First-principles data

monoclinic InGa3AlP5(010) surface (Cm, monoclinic), 7.8-Å-thick slab / HSE06 / mean nearest-neighbour distance 2.356 Å / film thickness (nucleus to nucleus) 6.414 Å / separation of the closest pair of atoms 2.319 Å
wurtz-stannite Ag2CdSiS4 / r²SCAN / photon energy at which the absorption coefficient reaches 10 μm⁻¹ 3.318 eV / optical reflectance for 589 nm light 20.64 % / 589 nm refractive index 2.662 / extinction coefficient κ (λ = 589 nm) 0.086 / 193 nm refractive index 2.283 / extinction coefficient κ (λ = 193 nm) 1.598